ErSe2Tl in R-3m, rhombohedral
functional: r²SCAN+rVV10
V/N: 28.0 Å³/atom